Computed values

Ti7CrFe8 (Pm-3m)
functional: DFT (PBEsol)
net moment: 0.0 μB/atom

AgBi2VO6 (Cc)
functional: DFT (r2SCAN)
shear modulus: 20.7 GPa
Young's modulus: 55 GPa